First-principles data

Formula, Case, Functional, Remark, Result
O vacancy with added 2 H near the interface of amorphous SiO2 on amorphous InGaZnO4 (model 2), at a depth of 1.8 Å in amorphous SiO2 from interface 2, DFT-r2SCAN, one site in one model; a metastable level in HSE06; the same calculation in HSE06 missed its lab check, transition level above valence band of amorphous InGaZnO4 (+1/0) 0.83 eV
O_i near the a-Al2O3/a-InGaZnO4 interface, "0.8 Å into the amorphous InGaZnO4 from interface 1, bonded to 1 O at charge +2, bonded to 1 Al + 1 Ga + 1 Zn at charge -2", DFT-r2SCAN, one site in one model; a metastable level in HSE06; the glass itself may hold the carrier; includes a wider rearrangement of the stack; the defect moves or rebonds away from this site; not converged with the cell's size; the same calculation in HSE06 missed its lab check, transition level above valence band of amorphous InGaZnO4 (0/-1) 0.55 eV; transition level above valence band of amorphous InGaZnO4 (-1/-2) 0.26 eV